{"formula": "triclinic Li8Nb2O9", "sg": "P-1", "case": "Li-on-Nb antisite defect (Li_Nb), Wyckoff 2i, x = 0.14, y = 0.12, z = 0.86, growth conditions giving the defect its lowest formation energy", "xc": "r2SCAN with HSE06 band edges", "remark": "further charges may be stable", "ΔE_f(q = +1) with the Fermi energy at the VBM [eV]": 2.33, "ΔE_f(q = 0) with the Fermi energy at the VBM [eV]": 3.50, "ΔE_f(q = -1) with the Fermi energy at the VBM [eV]": 5.62, "ΔE_f(q = -2) with the Fermi energy at the VBM [eV]": 8.01, "ΔE_f(q = -3) with the Fermi energy at the VBM [eV]": 10.70, "ΔE_f(q = -4) with the Fermi energy at the VBM [eV]": 13.81}